Simulation summary

1. Ti2ZnZr3, (110)-cut slab, ~9 Å thick: r2SCAN meta-GGA work function 3.98 eV
2. (311)-oriented Te surface (Pm-3m), 9.5 Å thick: MS2 work function 4.98 eV [measured: Te (amorphous): work function = 4.95 eV]
3. (10-10)-oriented PPdSc surface (P-62m), 17.0 Å thick: DFT (PBEsol) work function 3.02 eV
4. (110)-oriented Au4Bi2Ge surface (P2_1/m), 9.0 Å thick: HSE06 hybrid DFT work function 4.20 eV
5. Pt2Ni5Ga2 (C2/m), (100) surface, 10.5 Å film: HSE12s work function 4.48 eV
6. Al2AuGaLa, (100)-cut slab, ~9 Å thick ({100} of the parent tetragonal lattice), outermost Al replaced by In: HSE12s work function 4.09 eV
7. (010)-oriented C3La2MoW surface (Cm), 3.4 Å thick: rev-vdW-DF2 work function 2.29 eV
8. Pd5BiSe2 (I4/mmm), sheet, 2 layers: r2SCAN+SOC work function 4.84 eV
9. AlIr4, (100)-cut slab, ~9 Å thick ({310} of the parent cubic lattice), outermost Ir replaced by Cu: r2SCAN meta-GGA work function 4.76 eV
10. (101)-oriented Ag4Sn surface (I4/m), 10.6 Å thick: DFT (PBEsol) work function 4.23 eV
11. (100)-oriented BiLa2N surface (P4/nmm), 11.9 Å thick: BLYP work function 2.13 eV
12. TiTaNi2Si2 (Amm2), (010) surface, 5.9 Å film: r2SCAN meta-GGA work function 4.48 eV